Task: estimate the DFT (PBE) result for ordered In0.5Ga0.5S (I222) (remark: doubtful: the gap is so narrow that the bands may be inverted).
Answer: hole conductivity effective mass (directional harmonic mean) 0.544 mₑ